DFT results

At the r²SCAN level, MgCd3SeTe3 in R3m shows a calculated band gap of 1.31 eV. At the MS2 level, α-germanium(II) sulfide (strained +1.8% in shear between [100] and [010]) shows a calculated band gap of 1.27 eV. As measured, unstrained GeS (Pnma) has a band gap of 1.6 eV. At the r²SCAN level, CoSmSi in P4/nmm (under 6 GPa) shows an atomic volume of 17.3 Å³/atom. At the HSE level, Li2AgAsSeS3 in Cm (+2.4% biaxial strain in the (100) plane) shows a calculated lowest direct bandgap of 2.753 eV, an elastic strain energy of 4.819 meV per atom and an average in-plane normal stress (+ tensile, − compressive) of 1.507 GPa. At the LDA level, MoNi4 in I4/m (-1% biaxial strain in the (110) plane) shows a DOS within ~0.2 eV of EF of 1.002 states/eV per atom. At the rev-vdW-DF2 level, CrS2 in Fmm2 shows an atomic volume of 16.2 Å³/atom. According to r²SCAN, SnTiSr2O6 in Fm-3m has an atomic volume of 12.6 Å³/atom. At the PET-MAD-S 1.6+D3(BJ) (machine-learned potential) level, CCl3F3Sn in C2/m shows an atomic volume of 23.2 Å³/atom. According to GGA-PBEsol, Co2Nb in P6_3/mmc (uniaxial strain ∥ [0001]: -1.5%) has a DOS within ~0.4 eV of EF of 1.429 states/eV per atom, an electron spin polarization in an energy window around EF of -6.57 %, a largest local spin magnetic moment μ_spin of 0.698 μB, an elastic strain energy of 2.760 meV per atom and a stress along the uniaxial loading direction (positive for tension) of -5.258 GPa. According to r2SCAN+rVV10, CdZnCo2La2 in P-3m1 (remark: doubtful: a missing or small moment may come from starting with too little spin, or none) has a heat of formation of 0.09 eV atom⁻¹. At the r²SCAN level, Cd2SeTe in Pmn2_1 shows a Debye temperature (elastic) of 171.4 K. According to PBEsol+SOC, AlRuZr4C2 in P-6m2 has a calculated band gap of 0.00 eV. At the GGA-PBEsol level, AgLiGe2 in P-6m2 shows a theoretical density of 3.374 g/cm^3, a mean nearest-neighbour distance of 2.405 angstrom, a unit-cell parameter a of 4.595 angstrom, a unit-cell parameter c of 6.999 angstrom and an avg. 1NN shell distance (Ge site) of 2.170 angstrom. At the GGA-PBEsol level, NiCo2Fe3Mn6 in Cm (biaxially strained by +1.5% in the (001) plane) shows a DOS within ~0.4 eV of EF of 1.360 states/eV per atom, an elastic strain energy of 7.639 meV per atom and an average in-plane normal stress (+ tensile, − compressive) of 7.820 GPa. At the PET-OMat-S (machine-learned potential) level, Cu2Fe3Ir3 in Cmmm shows an atomic volume of 12.9 Å³/atom. At the r²SCAN level, Co7Cr in P-6m2 (remark: doubtful) shows a magnetic moment per atom of 1.01 μB per atom. According to SG4, In3VTi4 in I4/mmm has a DOS within ~0.2 eV of EF of 0.621 states/eV per atom. According to LDA, BiNaRb2 in P6_3/mmc has a GH of 8.92 GPa, an E_VRH of 22.63 GPa, an elastic modulus C11 of 30.36 GPa, an elastic modulus C12 of 11.05 GPa, an elastic modulus C13 of 9.12 GPa and an elastic modulus C33 of 27.51 GPa. According to HSE, chalcopyrite silver aluminium diselenide (uniaxial strain ∥ [110]: +0.8%) has an average transverse strain of -0.250 %. According to TM, AgLi5Se4 in C2/m has a DOS within ~0.2 eV of EF of 0.133 states/eV per atom. According to r²SCAN, PdRh5 in P-3m1 has a DOS within ~0.2 eV of EF of 1.396 states/eV per atom. According to PET-OMat-S (machine-learned potential), Al5Cu2Ru3 in P2/m has a lowest ω_opt(Γ) (< 0 if imaginary) of 122.8 1/cm. According to BEEF-vdW, KHCl2 in R-3m has an electron band mass of 0.54 m_0. According to HISS, SnNiLuLi in F-43m has a calculated lowest direct bandgap of 1.083 eV and a directionally averaged hole effective mass (harmonic mean) of 0.196 m_0.